First-principles data

weberite Mn2Sb2O7; r2SCAN+U; calculated minimum direct band gap: 1.34 eV; calculated electronic band gap Eg with SOC included: 0.98 eV
ZrSe2Br2 (P-1); HSE06; calculated minimum direct band gap: 2.08 eV; calculated electronic band gap Eg with SOC included: 2.00 eV
C11H18O3 (P2_1); HSE06; calculated minimum direct band gap: 5.77 eV; calculated electronic band gap Eg with SOC included: 5.73 eV
Mg2AlSbO6 (R3); HSE06; calculated minimum direct band gap: 5.31 eV; calculated electronic band gap Eg with SOC included: 5.19 eV; calculated spin-orbit-corrected direct band-gap energy: 5.30 eV
K2CaCuCl5 (Cmc2_1); HSE06; calculated minimum direct band gap: 4.14 eV; calculated electronic band gap Eg with SOC included: 4.06 eV
C12H16Cl2CuN8 (C2/c); r2SCAN+rVV10; calculated minimum direct band gap: 2.08 eV
C12H24N6O6S4 (P-1); HSE06; calculated minimum direct band gap: 4.40 eV; calculated electronic band gap Eg with SOC included: 4.40 eV
KAuCl2 (R-3m); HSE06; calculated minimum direct band gap: 5.27 eV; calculated electronic band gap Eg with SOC included: 4.71 eV; calculated spin-orbit-corrected direct band-gap energy: 4.97 eV
C30H28N2O4 (P-1); r2SCAN+rVV10; calculated minimum direct band gap: 2.87 eV
RbNaS (P4/nmm); HSE06; calculated minimum direct band gap: 3.54 eV; calculated electronic band gap Eg with SOC included: 3.44 eV
C7H6N2O3 (P21/c); HSE06; calculated minimum direct band gap: 2.93 eV; calculated electronic band gap Eg with SOC included: 2.91 eV
BaCu2SnSe3S (P1); r2SCAN+rVV10; calculated minimum direct band gap: 0.98 eV; calculated electronic band gap Eg with SOC included: 0.98 eV; vs measured: BaCu2SnSe3S (P31): band gap = 1.55 eV
LiCeCuS3 (P21/m); r2SCAN; calculated minimum direct band gap: 0.46 eV
CsMnFe2Br8 (Cm); HSE06; calculated minimum direct band gap: 1.54 eV
Pm6TeO12 (R-3); HSE06 (remark: 4f levels left out); calculated minimum direct band gap: 4.56 eV; calculated electronic band gap Eg with SOC included: 4.37 eV; calculated spin-orbit-corrected direct band-gap energy: 4.55 eV
CaY2Se4 (P2/m); HSE06; calculated minimum direct band gap: 1.93 eV; calculated electronic band gap Eg with SOC included: 1.80 eV; calculated spin-orbit-corrected direct band-gap energy: 1.80 eV
CuFeRhO4 (C2221); HSE06; calculated minimum direct band gap: 2.10 eV
TlMnSnBr5 (C2/c); HSE06; calculated minimum direct band gap: 3.44 eV; calculated electronic band gap Eg with SOC included: 3.14 eV
ScGaS3 (Pnma); HSE06; calculated minimum direct band gap: 3.13 eV; calculated electronic band gap Eg with SOC included: 3.02 eV
Bi6GaNb3O18 (P1); r2SCAN; calculated minimum direct band gap: 2.93 eV; calculated electronic band gap Eg with SOC included: 2.82 eV
AlCrSe3 (P2_1/m); r2SCAN+rVV10; calculated minimum direct band gap: 1.30 eV
Rb2CePmS4 (P2/m); HSE06 (remark: 4f levels left out); calculated minimum direct band gap: 2.87 eV
KOH (P2_1/c); GW (G0W0@r2SCAN); calculated minimum direct band gap: 7.20 eV; quasiparticle weight at the valence band maximum: 0.79; quasiparticle residue at the bottom of the conduction band: 0.87
Bi3TiTaO9 (P2_1); HSE06; calculated minimum direct band gap: 4.29 eV; calculated electronic band gap Eg with SOC included: 3.60 eV; calculated spin-orbit-corrected direct band-gap energy: 3.80 eV
ZnGaAlTe2Se2 (C2); HSE06; calculated minimum direct band gap: 2.26 eV; calculated electronic band gap Eg with SOC included: 2.10 eV; calculated spin-orbit-corrected direct band-gap energy: 2.10 eV
CsCr(SO4)2 (P-3); HSE06; calculated minimum direct band gap: 5.01 eV
rock-salt InN (Fm-3m); HSE06; calculated minimum direct band gap: 1.83 eV; calculated electronic band gap Eg with SOC included: 0.95 eV; vs measured: InN (wurtzite, P63mc): band gap = 0.7 eV (298 K, approximate), band gap = 0.69 eV (0 K)
Ag2CdSiSe2S2 (Fmm2); HSE06; calculated minimum direct band gap: 1.72 eV; calculated electronic band gap Eg with SOC included: 1.54 eV
(VO)2(SeO3)2·5H2O (C2/c); HSE06; calculated minimum direct band gap: 3.82 eV
Ca2LaAgF8 (I4/mmm); HSE06; calculated minimum direct band gap: 5.68 eV; calculated electronic band gap Eg with SOC included: 5.43 eV; calculated spin-orbit-corrected direct band-gap energy: 5.48 eV
SrCa2Cl6 (P-31m); r2SCAN+rVV10; calculated minimum direct band gap: 6.22 eV
RbBiMgTe3 (P2_1/m); r2SCAN+rVV10; calculated minimum direct band gap: 1.93 eV; calculated electronic band gap Eg with SOC included: 1.01 eV